{"compound": "α-cristobalite SiO2(101) with 4.9 single silanols per nm²", "system": "reaction O-Ni(acac)* + HCOOH → O-Ni(O2CH)* + Hacac (co-reactant's ligand exchange; following O-H* + Ni(acac)2 → O-Ni(acac)* + Hacac; the grafted Ni is bonded to one O and one OH of the surface), 1.63 nm² cell", "method": "RPBE//r2SCAN+rVV10", "remark": "not checked against measurements", "adsorption energy before reaction (negative if bound) [eV]": -0.47, "reaction energy after desorption of the gaseous product, relative to the separated reactants [eV]": 0.42, "reaction energy ΔE, separated reactants → separated products, at the most favorable site found [eV]": 0.18, "energy of the adsorbed products relative to the separated reactants, before desorption [eV]": 0.62, "energy cost of desorbing the gaseous product from the surface [eV]": -0.20}